Formula & Space group & System & Functional & Theoretical band-gap energy [eV] \\
\hline
RbGaSbH & P3m1 & (11$\bar{2}$0) slab, 4.4 Å thin film & HISS & 1.90 \\